DFT results

At the harmonic transition-state theory on optB88-vdW//rev-vdW-DF2 level, the reaction Ru(Cp)* + O* → Ru(cyclo[CCHCHCHCH])* + OH* on Ru(10-11) (remark: the same calculation in rev-vdW-DF2 missed its lab check on barriers) shows a log10 of the forward rate coefficient in s⁻¹ per surface site at 200 °C, for unit coverages of the reactants of -4.2, a log10 of the forward rate coefficient in s⁻¹ per surface site at 300 °C, for unit coverages of the reactants of -1.4, a log10 of the forward rate coefficient in s⁻¹ per surface site at 400 °C, for unit coverages of the reactants of 0.7 and a 300 °C reverse rate constant per site at unit coverages, log10(k/s⁻¹) of 3.7.